Formula & Symmetry & Method & a [Å] & c-axis lattice parameter [Å] & Density [g/cc] & Nearest-neighbor distance averaged over all atoms [Å] \\
\hline
tetragonal NiPtCoFe$_{3}$ & P4mm & GGA-PBEsol & 2.973 & 8.046 & 11.21 & 2.456 \\